| Compound | Case | Functional | Remark | O 1s BE shift (initial state only) vs. mean O BE of the defect-free film [eV] | Change in the atom's initial-state O 1s binding energy on introducing the defect [eV] |
|---|---|---|---|---|---|
| amorphous Ga-Zn mixed oxide with a molar Ga-to-Zn ratio of 2:1 | O atom (bonded to 2 Ga and 1 Zn; 3.90 Å from the defect) at interstitial H (charge -1; as H on metal; nearest metals Ga at 1.7 Å, Zn at 1.8 Å, Ga at 2.2 Å, Zn at 3.0 Å and Ga at 3.1 Å) | r2SCAN meta-GGA | not checked against measurements; a learned potential made the glass; usually not the lowest form at this charge; without the cell's charged background, about 0.2 eV higher per unit of positive charge; with the core hole its sign may differ | -0.07 | -0.11 |
| a-InGaZnO (In:Ga:Zn = 1:4:1) | O atom (bonded to 3 Ga; 2.85 Å from the defect) at an O vacancy holding two H (charge 0; as two H on metals; the missing O was bonded to 1 In, 1 Ga and 1 Zn; nearest metals Ga at 1.7 Å, Zn at 2.1 Å, In at 2.3 Å, Ga at 3.3 Å and Ga at 3.7 Å) | r2SCAN meta-GGA | not checked against measurements; a learned potential made the glass; with the core hole its sign may differ | -0.21 | 0.08 |
| amorphous In-Ga oxide (In:Ga = 1:5) | O atom (bonded to 1 In and 2 Ga; 3.59 Å from the defect) at an O vacancy with one H 2.8 Å away (charge -1; as H on metal; the missing O was bonded to 3 Ga; the metals nearest to the vacant site are Ga at 1.5 Å, Ga at 1.7 Å, Ga at 2.2 Å, Ga at 3.2 Å and Ga at 3.3 Å) | r2SCAN meta-GGA | not checked against measurements; a learned potential made the glass; metals trap two of the electrons, and in HSE06 such forms are almost never as stable as charge +1; without the cell's charged background, about 0.2 eV higher per unit of positive charge; with the core hole its sign may differ | -0.61 | 0.25 |
| a-InGaZnO (In:Ga:Zn = 1:2:1) | O atom (bonded to 1 Ga and 2 Zn; 3.53 Å from the defect) at interstitial H (charge +1; as a hydroxyl; nearest metals Ga at 2.3 Å, Ga at 2.6 Å, In at 2.7 Å, Ga at 2.8 Å and In at 3.0 Å) | r2SCAN meta-GGA | not checked against measurements; a learned potential made the glass; without the cell's charged background, about 0.2 eV higher per unit of positive charge; with the core hole its sign may differ | -0.15 | 0.09 |
| amorphous In-Ga mixed oxide with a molar In-to-Ga ratio of 1:2 | O atom (bonded to 1 In and 3 Ga; 3.97 Å from the defect) at interstitial H (charge -1; as a hydroxyl; nearest metals Ga at 2.5 Å, Ga at 2.5 Å, Ga at 2.5 Å, Ga at 2.6 Å and In at 2.8 Å) | r2SCAN meta-GGA | not checked against measurements; a learned potential made the glass; metals trap two of the electrons, and in HSE06 such forms are almost never as stable as charge +1; includes a lasting rearrangement of the glass; without the cell's charged background, about 0.2 eV higher per unit of positive charge; with the core hole its sign may differ | 0.62 | 0.40 |
| amorphous In-Zn mixed oxide with a molar In-to-Zn ratio of 2:1 | O atom (bonded to 3 In and 1 Zn; 3.46 Å from the defect) at interstitial H (charge -1; as H on metal; nearest metals Zn at 1.8 Å, In at 1.9 Å, Zn at 2.3 Å, Zn at 2.9 Å and In at 3.5 Å) | r2SCAN meta-GGA | not checked against measurements; a learned potential made the glass; usually not the lowest form at this charge; without the cell's charged background, about 0.2 eV higher per unit of positive charge; with the core hole its sign may differ | -0.30 | 0.01 |
| amorphous In-Zn mixed oxide with a molar In-to-Zn ratio of 5:1 | O atom (bonded to 2 In and 1 Zn; 2.70 Å from the defect) at interstitial H (charge +1; as a hydroxyl; nearest metals Zn at 2.4 Å, In at 2.6 Å, In at 2.7 Å, In at 3.0 Å and In at 3.1 Å) | r2SCAN meta-GGA | not checked against measurements; a learned potential made the glass; without the cell's charged background, about 0.2 eV higher per unit of positive charge; with the core hole its sign may differ | -0.79 | -0.03 |
| amorphous In-Ga mixed oxide with a molar In-to-Ga ratio of 1:1 | O atom (bonded to 3 In and 1 Ga; 3.73 Å from the defect) at interstitial H (charge -1; as a hydroxyl; nearest metals Ga at 2.4 Å, Ga at 2.6 Å, Ga at 2.6 Å, In at 2.7 Å and In at 3.4 Å) | r2SCAN meta-GGA | not checked against measurements; a learned potential made the glass; metals trap two of the electrons, and in HSE06 such forms are almost never as stable as charge +1; without the cell's charged background, about 0.2 eV higher per unit of positive charge; with the core hole its sign may differ | 0.09 | -0.09 |
| a-InGaZnO (In:Ga:Zn = 2:3:1) | O atom (bonded to 1 In and 3 Ga; 3.83 Å from the defect) at interstitial H (charge -1; as H on metal; nearest metals Ga at 1.5 Å, Ga at 2.5 Å, Ga at 2.7 Å, In at 2.9 Å and In at 3.2 Å) | r2SCAN meta-GGA | not checked against measurements; a learned potential made the glass; usually not the lowest form at this charge; without the cell's charged background, about 0.2 eV higher per unit of positive charge; with the core hole its sign may differ | 0.41 | -0.04 |
| a-InGaZnO (In:Ga:Zn = 3:2:1) | O atom (bonded to 1 In and 2 Ga; 2.58 Å from the defect) at interstitial H (charge -1; as a hydroxyl; nearest metals Zn at 2.4 Å, Ga at 2.4 Å, Ga at 2.5 Å, Ga at 2.7 Å and In at 2.9 Å) | r2SCAN meta-GGA | not checked against measurements; a learned potential made the glass; metals trap two of the electrons, and in HSE06 such forms are almost never as stable as charge +1; includes a lasting rearrangement of the glass; without the cell's charged background, about 0.2 eV higher per unit of positive charge; with the core hole its sign may differ | -0.41 | -0.25 |
| amorphous In-Ga oxide (In:Ga = 2:1) | O atom (bonded to 3 In and 1 Ga; 2.53 Å from the defect) at an O vacancy holding one H (charge -1; as H on metal; the missing O was bonded to 2 In and 1 Ga; nearest metals Ga at 1.9 Å, In at 2.1 Å, In at 2.3 Å, In at 3.2 Å and Ga at 3.3 Å) | r2SCAN meta-GGA | not checked against measurements; a learned potential made the glass; metals trap two of the electrons, and in HSE06 such forms are almost never as stable as charge +1; without the cell's charged background, about 0.2 eV higher per unit of positive charge; with the core hole its sign may differ | 0.59 | 0.51 |
| amorphous Ga-Zn mixed oxide with a molar Ga-to-Zn ratio of 5:1 | O atom (bonded to 3 Ga; 1.63 Å from the defect) at an O vacancy holding two H (charge +2; as one H on metal and a hydroxyl; the missing O was bonded to 3 Ga; nearest metals Ga at 1.6 Å, Ga at 2.6 Å, Ga at 3.0 Å, Ga at 3.3 Å and Ga at 3.3 Å) | r2SCAN meta-GGA | not checked against measurements; a learned potential made the glass; without the cell's charged background, about 0.2 eV higher per unit of positive charge; with the core hole its sign may differ | 0.27 | 0.20 |